First-principles data

crystal; symmetry; system; method; remark; E_f [eV]
NbRuGe; P-6m2; neutral Ru-on-Ge antisite, 36-atom cell, from the pure elements; PBEsol; doubtful; 2.03
Pt5AuZn2; Pbam; neutral Au vacancy, 32-atom cell, from the pure elements; PBEsol; -; 1.35